SrGeSe2 (P21/c), temperature: 600, bands: hse06, carriers: electrons, doping: 19 by strained cells' stresses (r2SCAN+rVV10) → longitudinal elastic modulus (AMSET input) 50 GPa
tetragonal ZnIn$_{2}$GeN$_{4}$ (I-42m, #121) by strained cells' stresses (r2SCAN+rVV10) → longitudinal elastic modulus (AMSET input) 257 GPa
cadmium telluride (CdTe), temperature: 600, bands: hse06, carriers: electrons, doping: 19 by strained cells' stresses (r2SCAN+rVV10) → longitudinal elastic modulus (AMSET input) 61 GPa
monoclinic Cu$_{2}$HgSiSe$_{2}$S$_{2}$ (C2, #5) by strained cells' stresses (r2SCAN) → longitudinal elastic modulus (AMSET input) 110 GPa
rhombohedral aluminum monoxycarbide (Al$_{2}$CO) (R-3m, #166) by strained cells' stresses (r2SCAN) → longitudinal elastic modulus (AMSET input) 386 GPa
rhombohedral ZnInSbTe (R3m, #160) by strained cells' stresses (r2SCAN+rVV10) → longitudinal elastic modulus (AMSET input) 77 GPa
monoclinic Na$_{2}$Sr$_{3}$P$_{4}$ (P2$_{1}$/c, #14) by strained cells' stresses (r2SCAN+rVV10) → longitudinal elastic modulus (AMSET input) 80 GPa
FeAsTe (P21/c) by strained cells' stresses (r2SCAN) → longitudinal elastic modulus (AMSET input) 250 GPa
beta-iron disilicide by strained cells' stresses (r2SCAN) → longitudinal elastic modulus (AMSET input) 394 GPa
trigonal CaAg$_{2}$S$_{2}$ (P-3m1, #164) by strained cells' stresses (r2SCAN+rVV10) → longitudinal elastic modulus (AMSET input) 109 GPa
tetragonal ZnInGaTe$_{4}$ (I-4, #82) by strained cells' stresses (r2SCAN+rVV10) → longitudinal elastic modulus (AMSET input) 62 GPa
Ag2ZnSnS4 (I-42m) by strained cells' stresses (r2SCAN+rVV10) → longitudinal elastic modulus (AMSET input) 88 GPa